| formula | symmetry | method | calculated E_gap [eV] | experimental value |
|---|---|---|---|---|
| PtMoS4 | P2/m, No. 10 | rev-vdW-DF2 | 0.00 | - |
| SiO2 (silica) | Cmcm, No. 63 | HSE06 hybrid DFT | 7.23 | SiO2 (phase not stated): band gap 9.0 eV (indirect) |